First-principles data

formula; symmetry; functional; remark; volume per atom [Å³/atom]
Sn1 U1; P4/mmm, No. 123; PET-OMat-S (machine-learned potential); doubtful: it relaxed to a cell whose proportions differ from the given one's by over 8%; 25.0
C4H12Br4FeAs; F-43m, No. 216; r²SCAN+D3(BJ); -; 15.2